Task: estimate the SCAN result for Al8As5P3 in Amm2.
Answer: CBM effective mass 0.31 mₑ

Task: estimate the DFT (PBEsol) result for α-HGaO2 in Pnma (+0.75% uniaxial strain along [010]).
Answer: CBM effective mass 0.29 mₑ

Task: estimate the DFT (PBE) result for AlBN3Sc in P3m1.
Answer: CBM effective mass 0.85 mₑ

Q: What does DFT (PBE) give for Ga3GdO6 in R3?
A: The CBM effective mass is 0.27 mₑ.

Task: estimate the DFT (PBEsol) result for O4TiZr in Pmn21 (+1% (001) biaxial strain).
Answer: CBM effective mass 0.92 mₑ

Task: estimate the DFT (PBEsol) result for HfO6Sr2Ti in Pmm2 (+2.4% (001) biaxial strain).
Answer: CBM effective mass 1.16 mₑ

Q: What does r2SCAN meta-GGA give for SeTe2Zn3 in P3m1?
A: The CBM effective mass is 0.14 mₑ.

Task: estimate the DFT (PBEsol) result for CO6Sn2 in C2.
Answer: CBM effective mass 0.30 mₑ

Q: What does DFT (PBE) give for tetragonal ClLaO?
A: The CBM effective mass is 0.89 mₑ.

Task: estimate the DFT-LDA result for InGa2B3N6 in P3m1 (at 4.5 GPa).
Answer: CBM effective mass 0.53 mₑ

Q: What does WC give for MgZn4O5 in I-4m2 (+3% biaxial strain in the (110) plane)?
A: The CBM effective mass is 0.19 mₑ.

Q: What does DFT (PBEsol) give for H2O3PRbTe in Cm (fixed KH2PO3Te cell)?
A: The CBM effective mass is 0.60 mₑ.

Q: What does DFT (PBEsol) give for spinel Al2CdSe4?
A: The CBM effective mass is 0.09 mₑ.

Q: What does vdW-DF-C09 give for BiO6Sr2Ta in Pmm2?
A: The CBM effective mass is 2.27 mₑ.

Q: What does DFT-LDA give for Ge2Si3 in R3m?
A: The CBM effective mass is 0.29 mₑ.

Q: What does optB88-vdW give for AlAs5Ga4 in R3m (fixed Ga4AlP5 cell)?
A: The CBM effective mass is 0.07 mₑ.

Q: What does revPBE give for HfO6Sr2Zr in P4/mmm?
A: The CBM effective mass is 0.51 mₑ.

Task: estimate the DFT (PBE) result for baddeleyite-type HfO2 (-1% (001) biaxial strain).
Answer: CBM effective mass 1.44 mₑ

Task: estimate the BLYP result for Al5AsP4 in R3m.
Answer: CBM effective mass 0.35 mₑ

Task: estimate the r2SCAN meta-GGA result for O8Si3Sn in P2/m (uniaxially strained by +1.5% along [001]).
Answer: CBM effective mass 0.45 mₑ

Task: estimate the TPSS result for Y2ScInN4 in Pmmm (+2.25% shear strain between [100] and [010]).
Answer: CBM effective mass 0.20 mₑ

Task: estimate the r2SCAN meta-GGA result for NaLiTa2O6 in R32 (remark: doubtful).
Answer: CBM effective mass 0.61 mₑ

Q: What does DFT-LDA give for GaNaSe2 in I4/mcm?
A: The CBM effective mass is 0.33 mₑ.

Task: estimate the DFT-LDA result for a two-dimensional crystal of FGeH6P.
Answer: CBM effective mass 0.50 mₑ

Measurements on SiC (P63mc) find an electron mass of 0.36 m_e (4H, conductivity).
Task: estimate the GLLB-SC result for 4H-SiC in P63mc.
Answer: CBM effective mass 0.36 mₑ

Task: estimate the DFT (PBEsol) result for LaBiAl2O6 in R32.
Answer: CBM effective mass 0.32 mₑ

Q: What does DFT (PBE) give for Sc2AlBiO6 in R3?
A: The CBM effective mass is 0.91 mₑ.

Task: estimate the DFT (PBE) result for Ge2O8PbSi in C2 (fixed SnGe2SiO8 cell).
Answer: CBM effective mass 0.70 mₑ

Task: estimate the r2SCAN meta-GGA result for calcite-type BInO3 (-3% (10-10) biaxial strain).
Answer: CBM effective mass 0.45 mₑ

Q: What does DFT (PBEsol) give for AlInLi2Se4 in I-4?
A: The CBM effective mass is 0.25 mₑ.

Q: What does SCAN give for Sc3InN4 in P21/m?
A: The CBM effective mass is 0.46 mₑ.

Q: What does DFT-LDA give for I3P in R-3 (under 8 GPa)?
A: The CBM effective mass is 0.25 mₑ.